{"compound": "orthorhombic intermetallic CoAgCu", "space_group": "#44", "system": "at 6 GPa", "method": "PBEsol", "cell parameter a [Å]": 2.600, "lattice parameter b [Å]": 3.551, "c-axis lattice parameter [Å]": 8.098, "crystal density [g/cm^3]": 10.23, "nearest-neighbor distance averaged over all atoms [Å]": 2.535, "smallest first-neighbour distance of silver [Å]": 2.600}